At the r²SCAN+rVV10 level, a free-standing Hf0.5Zr0.5O2 slab (parent phase: monoclinic P21/c, orientation: (011), cation layers: 8) (layer-by-layer Hf/Zr alternation, 3 O per surface exchanged for F (2 F per O) in a 38 Å² cell) (remark: not checked against measurements) shows a spacing between cation layers 1 and 2 (counted from the face with the higher vacuum level) of 1.728 Å, a spacing between cation layers 2 and 3 (counted from the face with the higher vacuum level) of 2.067 Å, a spacing between cation layers 3 and 4 (counted from the face with the higher vacuum level) of 1.552 Å, a spacing between cation layers 4 and 5 (counted from the face with the higher vacuum level) of 2.127 Å, a spacing between cation layers 5 and 6 (counted from the face with the higher vacuum level) of 1.551 Å and a spacing between cation layers 6 and 7 (counted from the face with the higher vacuum level) of 2.070 Å. At the r²SCAN+rVV10 level, a free-standing ZrO2 slab (parent phase: monoclinic P21/c, orientation: (-101), cation layers: 8) (under -3% biaxial strain, clean surfaces) (remark: not checked against measurements) shows a spacing between cation layers 1 and 2 (counted from the surface, mean of both faces) of 1.918 Å, a spacing between cation layers 2 and 3 (counted from the surface, mean of both faces) of 2.092 Å, a spacing between cation layers 3 and 4 (counted from the surface, mean of both faces) of 2.092 Å and a spacing between cation layers 4 and 5 (counted from the surface, mean of both faces) of 2.056 Å. At the r²SCAN+rVV10 level, a free-standing (101) film of 4 cation layers cut from polar orthorhombic (Pca21) HfO2 (polar axis c, with 1 × (OH⁻ added on the positive face and H⁺ added on the negative face) per 36 Å² cell) (remark: not checked against measurements) shows a spacing between cation layers 1 and 2 (counted from the polarization's positive face) of 1.596 Å, a spacing between cation layers 2 and 3 (counted from the polarization's positive face) of 1.946 Å and a spacing between cation layers 3 and 4 (counted from the polarization's positive face) of 1.584 Å.